Q: What does PET-OMat-S (machine-learned potential) give for Ba6Au3Sb2As [#71]?
A: The polycrystalline shear modulus in the Voigt-Reuss-Hill approximation is 14.75 GPa, the VRH-averaged elastic modulus E is 38.23 GPa, the highest Γ-point phonon frequency of the simulation cell is 106.2 cm^-1, the formation energy referenced to the Fm-3m phases of Ba2AuSb and Ba2AuAs is 0.149 meV/atom, the VRH Poisson's ratio is 0.296 and the v_L (polycrystal) is 2.725 km s⁻¹.

Task: estimate the rVV10 result for In6TeS2Se3 [#156].
Answer: polycrystalline shear modulus in the Voigt-Reuss-Hill approximation 14.49 GPa, VRH-averaged elastic modulus E 37.24 GPa, single-crystal elastic constant C11 61.40 GPa, single-crystal elastic constant C12 20.97 GPa and single-crystal elastic constant C13 16.37 GPa

Q: What does PET-MAD-S 1.6 (machine-learned potential) give for Ir8Pd [#139]?
A: The polycrystalline shear modulus in the Voigt-Reuss-Hill approximation is 165.0 GPa, the VRH-averaged elastic modulus E is 410.8 GPa, the single-crystal elastic constant C11 is 497.2 GPa, the single-crystal elastic constant C12 is 129.2 GPa, the single-crystal elastic constant C13 is 177.5 GPa and the single-crystal elastic constant C33 is 452.8 GPa.

Task: estimate the SevenNet-l3i5 (machine-learned potential) result for CsAg2Br2Cl [Ama2].
Answer: polycrystalline shear modulus in the Voigt-Reuss-Hill approximation 3.83 GPa, VRH-averaged elastic modulus E 10.00 GPa, highest Γ-point phonon frequency of the simulation cell 221.8 cm^-1, formation energy referenced to the Cmcm phases of CsAg2Br3 and CsAg2Cl3 -1.369 meV/atom, VRH Poisson's ratio 0.305 and v_L (polycrystal) 1.808 km s⁻¹